{"compound": "NbPd9Ag2", "space_group": "P4/mmm, no. 123", "system": "point defect Li_Ag, sublattice concentration 1/4", "method": "GGA-PBEsol", "ΔE_sub [eV]": -0.79}